crystal; space group; theory; result
C26H30N12O8; P-1; HSE06 hybrid DFT; "theoretical direct band gap 3.87 eV; theoretical E_gap with SO coupling 3.85 eV"
SrMnSn; P4/nmm; HSE06 hybrid DFT; theoretical direct band gap 0.20 eV
Ca3BiP; R-3c; HSE06 hybrid DFT; "theoretical direct band gap 1.08 eV; theoretical E_gap with SO coupling 0.80 eV; theoretical direct band gap with SOC 0.80 eV"
K2PuS3; C2/m; HSE06 hybrid DFT; theoretical direct band gap 1.78 eV
langbeinite K2Ni2(SO4)3; -; HSE06 hybrid DFT; theoretical direct band gap 5.54 eV
Rb2CeZn3F12; R-3m; r2SCAN meta-GGA; theoretical direct band gap 0.53 eV
AgBi6O4(PO4)4; P-1; r2SCAN meta-GGA; "theoretical direct band gap 1.02 eV; theoretical E_gap with SO coupling 0.73 eV"
Sr5GeSb2; Pnma; HSE06 hybrid DFT; "theoretical direct band gap 0.86 eV; theoretical E_gap with SO coupling 0.81 eV; theoretical direct band gap with SOC 0.81 eV"
K2CeCuCl8; P-1; r2SCAN+rVV10; theoretical direct band gap 1.02 eV
Cs3P7; P4_1; HSE06 hybrid DFT; "theoretical direct band gap 3.13 eV; theoretical E_gap with SO coupling 3.07 eV"
FeOBr; Pmmn; HSE06 hybrid DFT; theoretical direct band gap 2.29 eV
C14H12FNO2; Pc; HSE06 hybrid DFT; "theoretical direct band gap 3.66 eV; theoretical E_gap with SO coupling 3.62 eV"
CsPaSe2Cl; P2_1/m; HSE06 hybrid DFT; theoretical direct band gap 2.36 eV
ZnFeSn2O6; P1; GW (G₀W₀@HSE06); "theoretical direct band gap 1.59 eV; theoretical E_gap with SO coupling 1.60 eV; quasiparticle weight at the valence band maximum 0.76; quasi-particle pole strength at the conduction band bottom 0.84"
BaAc2TiN4; Cmcm; r2SCAN meta-GGA; "theoretical direct band gap 1.36 eV; theoretical E_gap with SO coupling 1.06 eV"
NaUO2Cl2; Amm2; HSE06 hybrid DFT; theoretical direct band gap 3.73 eV
AgPdIO6; P-31c; r2SCAN meta-GGA; "theoretical direct band gap 1.22 eV; theoretical E_gap with SO coupling 1.03 eV"
Ti2Se3; Cc; HSE06 hybrid DFT; theoretical direct band gap 0.82 eV
NaCu2AmF8; I422; HSE06 hybrid DFT; theoretical direct band gap 3.27 eV
ZrSCl3; P2/c; r2SCAN+rVV10; theoretical direct band gap 1.95 eV
Cs2TiBr4; I4/mmm; HSE06 hybrid DFT; theoretical direct band gap 2.80 eV
Ba2YO3F; P4/nmm; HSE06 hybrid DFT; "theoretical direct band gap 4.94 eV; theoretical E_gap with SO coupling 4.89 eV"
CsYGeS4; P2_1/m; HSE06 hybrid DFT; "theoretical direct band gap 3.29 eV; theoretical E_gap with SO coupling 3.17 eV"
ordered Mg0.8Cd0.2S; I-4m2; GW (G₀W₀@r2SCAN); "theoretical direct band gap 4.44 eV; quasiparticle weight at the valence band maximum 0.78; quasi-particle pole strength at the conduction band bottom 0.82; theoretical E_gap with SO coupling 4.42 eV; theoretical direct band gap with SOC 4.42 eV"
ZnMo2O7; P2_1; HSE06 hybrid DFT; "theoretical direct band gap 4.85 eV; theoretical E_gap with SO coupling 4.83 eV"
Rb6InP3S14; C2/c; HSE06 hybrid DFT; "theoretical direct band gap 3.06 eV; theoretical E_gap with SO coupling 3.06 eV"
LiTlHgTe2; C2/m; HSE06 hybrid DFT; "theoretical direct band gap 1.48 eV; theoretical E_gap with SO coupling 1.17 eV; theoretical direct band gap with SOC 1.30 eV"
LaBiIn2Se4; P2/m; HSE06 hybrid DFT; "theoretical direct band gap 0.75 eV; theoretical E_gap with SO coupling 0.00 eV"
Cs3TeF; Pm-3m; HSE06 hybrid DFT; "theoretical direct band gap 3.16 eV; theoretical E_gap with SO coupling 2.92 eV; theoretical direct band gap with SOC 2.92 eV"
Sr2Cr3O8; P-1; HSE06 hybrid DFT; theoretical direct band gap 2.13 eV
Li2TlAlTe4; I-4; HSE06 hybrid DFT; "theoretical direct band gap 1.97 eV; theoretical E_gap with SO coupling 1.42 eV; theoretical direct band gap with SOC 1.68 eV"
LiInSnSe4; I-4; r2SCAN+rVV10; "theoretical direct band gap 1.79 eV; theoretical E_gap with SO coupling 1.70 eV"